Calculated properties

compound, space group, system, functional, theoretical HOMO-LUMO gap [eV]
Ga5AlAs2Sb4, #6, "neutral native antimony interstitial, 24-atom simulation cell", optB86b-vdW, 0.000